{"compound": "amorphous Co–Fe–B (55 at.% Co, 35 at.% Fe and 10 at.% B)", "method": "r2SCAN meta-GGA", "remark": "a learned potential made the glass", "mass density ρ_m [g/cm³]": 8.153, "mean coordination number (MCN)": 12.5, "avg. bond length [Å]": 2.489, "ΔE_f [eV/atom]": 0.0411}
{"compound": "amorphous indium zinc hafnium oxide (Zn/(In+Zn+Hf) = 0.18, Hf/(In+Zn+Hf) = 0.06)", "method": "r2SCAN+rVV10", "remark": "a learned potential made the glass", "mass density ρ_m [g/cm³]": 6.944, "tensile modulus [GPa]": 115, "mean coordination of the cations": 5.47, "avg. bond length [Å]": 2.138, "ΔE_f [eV/atom]": -1.89}